Calculated properties

Crystal	Case	Functional	Remark	Result
InAs (F-43m) with 6.25% of the As atoms replaced by Sn (1.1×10²¹ cm⁻³)	periodic array of neutral dopants, at the undoped r2SCAN+rVV10 lattice, no spin-orbit coupling	LAK on r2SCAN geometries	not checked against measurements	dopant-induced energy shift of the lowest-lying state split from the valence-band edge -0.535 eV; spectral weight of the lowest VBM-derived level 21 %; doping-induced shift of the second-lowest sublevel of the split valence band edge 0.335 eV; spectral weight of the second-lowest VBM-derived level 77 %
4H-SiC (P63mc) with a substitutional Zn concentration of 1.3×10²¹/cm³ (2.78% of C lattice sites)	periodic array of neutral dopants, site beside 4 Si (hexagonal), at the undoped r2SCAN lattice, site symmetry 3m, no spin-orbit coupling	r²SCAN	not checked against measurements; another form is close in energy, and other methods may prefer it	dopant-induced energy shift of the lowest-lying state split from the valence-band edge -0.152 eV; spectral weight of the lowest VBM-derived level 81 %; doping-induced shift of the second-lowest sublevel of the split valence band edge 2.042 eV; spectral weight of the second-lowest VBM-derived level 12 %
anatase TiO2 (I41/amd) with Ge on 3.12% of the Ti sites (9.1×10²⁰ cm⁻³)	periodic array of neutral dopants, at the undoped r2SCAN lattice, no spin-orbit coupling	LAK on r2SCAN geometries	not checked against measurements	dopant-induced energy shift of the lowest-lying state split from the valence-band edge -0.070 eV; spectral weight of the lowest VBM-derived level 14 %; doping-induced shift of the second-lowest sublevel of the split valence band edge 0.019 eV; spectral weight of the second-lowest VBM-derived level 85 %
F-43m BP containing 6.7×10²⁰ cm⁻³ of Mg_B defects (1.56% of B sites)	periodic array of neutral dopants, at the undoped r2SCAN lattice, no spin-orbit coupling	r²SCAN	not checked against measurements; its carriers are neither clearly free nor bound; the valence band edge is ill-defined	dopant-induced energy shift of the lowest-lying state split from the valence-band edge -0.421 eV; spectral weight of the lowest VBM-derived level 33 %; doping-induced shift of the second-lowest sublevel of the split valence band edge 0.264 eV; spectral weight of the second-lowest VBM-derived level 64 %
3C polytype of SiC (F-43m) with thallium substituting for 6.25% of the carbon at a dopant density of 3.0×10²¹ cm⁻³	periodic array of neutral dopants, at the undoped r2SCAN lattice, no spin-orbit coupling	TASK on r2SCAN geometries	not checked against measurements; the valence band edge is ill-defined	shift due to doping of the lowest-energy majority-spin level arising from the splitting of the valence band maximum (VBM) -0.580 eV; weight of the valence band maximum (VBM) state in its lowest split level, majority spin 68 %; shift due to doping of the second-lowest majority-spin level arising from the splitting of the valence band maximum (VBM) 2.185 eV; spectral weight of the second-lowest majority-spin level derived from the valence-band edge 23 %
heavily thallium-doped 4H-SiC (P6_3mc) with 1.56% silicon-site substitution (7.6×10²⁰ cm⁻³)	periodic array of neutral dopants, site beside 4 C (hexagonal), at the undoped r2SCAN lattice, site symmetry 3m, no spin-orbit coupling	HSE06 on r2SCAN geometries	not checked against measurements; another form is close in energy, and other methods may prefer it; the valence band edge is ill-defined	shift due to doping of the lowest-energy majority-spin level arising from the splitting of the valence band maximum (VBM) -0.238 eV; weight of the valence band maximum (VBM) state in its lowest split level, majority spin 29 %; shift due to doping of the second-lowest majority-spin level arising from the splitting of the valence band maximum (VBM) 0.100 eV; spectral weight of the second-lowest majority-spin level derived from the valence-band edge 67 %
GaAlAs$_{2}$:Si (P-4m2, [Si] = 3.4×10²⁰ cm⁻³, 1.56% of As sites)	ordered alloy, periodic array of neutral dopants, at the undoped r2SCAN lattice, no spin-orbit coupling	r²SCAN	not checked against measurements	dopant-induced energy shift of the lowest-lying state split from the valence-band edge -0.323 eV; spectral weight of the lowest VBM-derived level 10 %; doping-induced shift of the second-lowest sublevel of the split valence band edge 0.084 eV; spectral weight of the second-lowest VBM-derived level 89 %
Bi-doped In$_{2}$O$_{3}$ (Ia-3, 6.25% of In sites substituted, 1.9×10²¹ cm⁻³)	periodic array of neutral dopants, site beside 6 O, at the undoped r2SCAN lattice, site symmetry -3, no spin-orbit coupling	r²SCAN	not checked against measurements; another form is close in energy, and other methods may prefer it	dopant-induced energy shift of the lowest-lying state split from the valence-band edge -0.086 eV; spectral weight of the lowest VBM-derived level 54 %; doping-induced shift of the second-lowest sublevel of the split valence band edge -0.007 eV; spectral weight of the second-lowest VBM-derived level 40 %
3C-SiC (space group F-43m) with 1.56% of the Si atoms replaced by Pb (7.6×10²⁰ cm⁻³)	periodic array of neutral dopants, at the undoped r2SCAN lattice, no spin-orbit coupling	r²SCAN	not checked against measurements	dopant-induced energy shift of the lowest-lying state split from the valence-band edge -0.334 eV; spectral weight of the lowest VBM-derived level 11 %; doping-induced shift of the second-lowest sublevel of the split valence band edge 0.042 eV; spectral weight of the second-lowest VBM-derived level 86 %
Zn2SnO4 (P4122) with Al on 12.5% of the Zn sites (3.1×10²¹ cm⁻³)	periodic array of neutral dopants, site beside 6 O, at the undoped r2SCAN lattice, no spin-orbit coupling	TASK on r2SCAN geometries	not checked against measurements; the valence band edge is ill-defined	dopant-induced energy shift of the lowest-lying state split from the valence-band edge -1.683 eV; spectral weight of the lowest VBM-derived level 8 %; doping-induced shift of the second-lowest sublevel of the split valence band edge -0.111 eV; spectral weight of the second-lowest VBM-derived level 47 %; energy shift with doping of the third-lowest level split from the valence band edge 0.071 eV; spectral weight of the third-lowest split valence-band-edge level 26 %
Zn2SnO4 (P4122) with Ce on 12.5% of the Zn sites (3.1×10²¹ cm⁻³)	periodic array of neutral dopants, site beside 4 O, at the undoped r2SCAN lattice, no spin-orbit coupling	r²SCAN	not checked against measurements	shift due to doping of the lowest-energy majority-spin level arising from the splitting of the valence band maximum (VBM) -0.370 eV; weight of the valence band maximum (VBM) state in its lowest split level, majority spin 8 %; shift due to doping of the second-lowest majority-spin level arising from the splitting of the valence band maximum (VBM) -0.283 eV; spectral weight of the second-lowest majority-spin level derived from the valence-band edge 18 %; ΔE of the third-lowest VBM-derived level on doping, majority spin -0.211 eV; percentage spectral weight of the third-lowest split VBM level, majority-spin channel 7 %
wurtzite CdSe (P63mc) with I on 1.39% of the Se sites (2.4×10²⁰ cm⁻³)	periodic array of neutral dopants, at the undoped r2SCAN+rVV10 lattice, no spin-orbit coupling	LAK on r2SCAN geometries	not checked against measurements	dopant-induced energy shift of the lowest-lying state split from the valence-band edge -0.243 eV; spectral weight of the lowest VBM-derived level 8 %; doping-induced shift of the second-lowest sublevel of the split valence band edge 0.001 eV; spectral weight of the second-lowest VBM-derived level 91 %
SnO2 (P42/mnm) with I on 2.08% of the O sites (1.1×10²¹ cm⁻³)	periodic array of neutral dopants, at the undoped r2SCAN lattice, site symmetry m, no spin-orbit coupling	r²SCAN	not checked against measurements; another form is close in energy, and other methods may prefer it	dopant-induced energy shift of the lowest-lying state split from the valence-band edge -0.146 eV; spectral weight of the lowest VBM-derived level 60 %; doping-induced shift of the second-lowest sublevel of the split valence band edge 0.039 eV; spectral weight of the second-lowest VBM-derived level 13 %; energy shift with doping of the third-lowest level split from the valence band edge 0.225 eV; spectral weight of the third-lowest split valence-band-edge level 15 %
2H-WSe2 (P63/mmc) with Ti on 4.17% of the W sites (6.7×10²⁰ cm⁻³)	bulk layered crystal, periodic array of neutral dopants, at the undoped r2SCAN+rVV10 lattice, no spin-orbit coupling	TASK on r2SCAN+rVV10 geometries	not checked against measurements; its carriers are neither clearly free nor bound; the valence band edge is ill-defined	energy of the lowest minority-spin VBM-derived level relative to the undoped VBM -0.429 eV; spectral weight of the lowest-lying minority-spin level derived from the valence-band edge 25 %; ΔE$_{VBM}$ (doped − undoped, 2nd-lowest sublevel, minority spin) 0.267 eV; host VBM character of the second-lowest VBM-derived minority-spin level 74 %
Zn$_{2}$SnO$_{4}$ (P$_{4122}$) doped with 3.1×10^21 cm^-3 Sb on Zn sites (12.5% substitution)	periodic array of neutral dopants, site beside 4 O, at the undoped r2SCAN lattice, site symmetry 2, no spin-orbit coupling	LAK on r2SCAN geometries	not checked against measurements; its carriers are neither clearly free nor bound	dopant-induced energy shift of the lowest-lying state split from the valence-band edge -0.236 eV; spectral weight of the lowest VBM-derived level 23 %; doping-induced shift of the second-lowest sublevel of the split valence band edge -0.176 eV; spectral weight of the second-lowest VBM-derived level 7 %; energy shift with doping of the third-lowest level split from the valence band edge -0.012 eV; spectral weight of the third-lowest split valence-band-edge level 11 %
F-43m BP containing 6.7×10²⁰ cm⁻³ of Cd_B defects (1.56% of B sites)	periodic array of neutral dopants, at the undoped r2SCAN lattice, no spin-orbit coupling	LAK on r2SCAN geometries	not checked against measurements; its carriers are neither clearly free nor bound; the valence band edge is ill-defined	dopant-induced energy shift of the lowest-lying state split from the valence-band edge -0.339 eV; spectral weight of the lowest VBM-derived level 52 %; doping-induced shift of the second-lowest sublevel of the split valence band edge 0.452 eV; spectral weight of the second-lowest VBM-derived level 45 %
3C-SiC (F-43m) with Pb on 3.12% of the Si sites (1.5×10²¹ cm⁻³)	periodic array of neutral dopants, at the undoped r2SCAN lattice, no spin-orbit coupling	TASK on r2SCAN geometries	not checked against measurements	dopant-induced energy shift of the lowest-lying state split from the valence-band edge -0.679 eV; spectral weight of the lowest VBM-derived level 10 %; doping-induced shift of the second-lowest sublevel of the split valence band edge 0.058 eV; spectral weight of the second-lowest VBM-derived level 86 %
P-4m2 phase of Si$_{3}$Ge in which thallium substitutes for 12.5% of the germanium atoms (1.5×10²¹ dopants per cm³)	ordered alloy, periodic array of neutral dopants, at the undoped r2SCAN lattice, no spin-orbit coupling	HSE06 on r2SCAN geometries	not checked against measurements	dopant-induced energy shift of the lowest-lying state split from the valence-band edge -0.841 eV; spectral weight of the lowest VBM-derived level 15 %; doping-induced shift of the second-lowest sublevel of the split valence band edge 0.362 eV; spectral weight of the second-lowest VBM-derived level 82 %
F-43m GaP containing 7.7×10²⁰ cm⁻³ of Ge_P defects (3.12% of P sites)	periodic array of neutral dopants, at the undoped r2SCAN lattice, no spin-orbit coupling	r²SCAN	not checked against measurements	dopant-induced energy shift of the lowest-lying state split from the valence-band edge -0.590 eV; spectral weight of the lowest VBM-derived level 13 %; doping-induced shift of the second-lowest sublevel of the split valence band edge 0.195 eV; spectral weight of the second-lowest VBM-derived level 86 %
GaAs (F-43m) with F on 6.25% of the As sites (1.4×10²¹ cm⁻³)	periodic array of neutral dopants, at the undoped r2SCAN lattice, site symmetry mm2, no spin-orbit coupling	TASK on r2SCAN geometries	not checked against measurements; the host is distorted throughout the cell	dopant-induced energy shift of the lowest-lying state split from the valence-band edge -0.301 eV; spectral weight of the lowest VBM-derived level 48 %; doping-induced shift of the second-lowest sublevel of the split valence band edge 0.048 eV; spectral weight of the second-lowest VBM-derived level 28 %
cubic BN (F-43m) with Zn on 1.56% of the B sites (1.3×10²¹ cm⁻³)	periodic array of neutral dopants, at the undoped r2SCAN lattice, no spin-orbit coupling	LAK on r2SCAN geometries	not checked against measurements; its carriers are neither clearly free nor bound; the valence band edge is ill-defined	shift due to doping of the lowest-energy majority-spin level arising from the splitting of the valence band maximum (VBM) -0.349 eV; weight of the valence band maximum (VBM) state in its lowest split level, majority spin 40 %; shift due to doping of the second-lowest majority-spin level arising from the splitting of the valence band maximum (VBM) 0.266 eV; spectral weight of the second-lowest majority-spin level derived from the valence-band edge 56 %
3C polytype of SiC (F-43m) with manganese substituting for 3.12% of the carbon at a dopant density of 1.5×10²¹ cm⁻³	periodic array of neutral dopants, at the undoped r2SCAN lattice, site symmetry m, no spin-orbit coupling	HSE06 on r2SCAN geometries	not checked against measurements; another form is close in energy, and other methods may prefer it	energy of the lowest minority-spin VBM-derived level relative to the undoped VBM -0.368 eV; spectral weight of the lowest-lying minority-spin level derived from the valence-band edge 33 %; ΔE$_{VBM}$ (doped − undoped, 2nd-lowest sublevel, minority spin) -0.286 eV; host VBM character of the second-lowest VBM-derived minority-spin level 25 %; minority-spin shift upon doping of the 3rd-lowest valence-band-edge sublevel 0.346 eV; spectral weight of the third-lowest split valence-band-edge level in the minority-spin channel 15 %
F-43m AlP containing 7.6×10²⁰ cm⁻³ of Si_P defects (3.12% of P sites)	periodic array of neutral dopants, at the undoped r2SCAN lattice, site symmetry -43m, no spin-orbit coupling	LAK on r2SCAN geometries	not checked against measurements; another form is close in energy, and other methods may prefer it; its carriers are neither clearly free nor bound; the valence band edge is ill-defined	energy of the lowest minority-spin VBM-derived level relative to the undoped VBM -0.235 eV; spectral weight of the lowest-lying minority-spin level derived from the valence-band edge 47 %; ΔE$_{VBM}$ (doped − undoped, 2nd-lowest sublevel, minority spin) 0.390 eV; host VBM character of the second-lowest VBM-derived minority-spin level 52 %